Calculated properties

formula	space group	lab value	method	result
HgB2C8As8	P-3m1	-	rev-vdW-DF2	cell volume per atom 26.0 Å3/atom
tungsten oxide (WO₃)	Pbcn	WO3 (P21/c): smallest direct gap = 3.5 eV (direct optical gap, photoelectrochemical)	HSE06	theoretical minimum direct energy gap 2.802 eV